Calculated properties

Calculations on Ga₂IrRuLu [I-4m2] (on the lattice of LaRuIrGa2) with HSE06 hybrid DFT yield a density of states within about 0.2 eV of the Fermi level of 0.171 states/eV per atom.
With r2SCAN meta-GGA, we obtain for Y2AuCu [Amm2] a density of states within about 0.2 eV of the Fermi level of 0.761 states/eV per atom, a mean Fermi velocity of 3.438 10⁵ m/s, a Drude plasma energy (mean over directions) of 3.746 eV and a resistivity times mean free path, ρλ (mean over directions) of 15.30 10⁻¹⁶ Ω m².
With DFT-LDA, we obtain for PdSe2F [C2221] (+2% uniaxial strain along [100]) a density of states within about 0.2 eV of the Fermi level of 0.530 states/eV per atom.
Calculations on Sc2AuIn [P4/mmm] (at 1 GPa) with DFT-LDA yield a density of states within about 0.2 eV of the Fermi level of 0.768 states/eV per atom.
Calculations on Ga3BNSb3 [Amm2] (on the lattice of Ga3BNAs3) with DFT-LDA yield a density of states within about 0.2 eV of the Fermi level of 0.150 states/eV per atom.
With rev-vdW-DF2, we obtain for Al₂NiPt [Cm] a density of states within about 0.2 eV of the Fermi level of 0.225 states/eV per atom and a mean Fermi velocity of 6.615 10⁵ m/s.
Calculations on MgLu2Zn [Fm-3m] with HSE06 hybrid DFT yield a density of states within about 0.2 eV of the Fermi level of 0.638 states/eV per atom, a mean Fermi velocity of 4.405 10⁵ m/s, a shear modulus (Hill average) of 34.61 GPa, a Young's modulus (Hill average) of 85.49 GPa, an elastic constant C11 of 78.16 GPa and an elastic constant C12 of 41.60 GPa.
With BEEF-vdW, we obtain for InRu₃Mg₂ [Cmmm] a density of states within about 0.2 eV of the Fermi level of 1.493 states/eV per atom.